| Formula | Symmetry | System | Method | Result |
|---|---|---|---|---|
| Eu2FeH6 | Fm-3m | -0.5% biaxial strain in the (001) plane | GGA-PBEsol | max. atomic spin moment ms 6.551 μB; energy relative to the unstrained structure 0.309 meV per atom; ⟨σ∥⟩ (tension positive) -0.704 GPa |
| Zr4AgZn | P4/mmm, no. 123 | constrained to the Ti4AgZn lattice | r²SCAN | avg. NN distance rNN 2.752 angstrom; Zr-site bond length averaged over the 12 nearest neighbours 2.894 angstrom |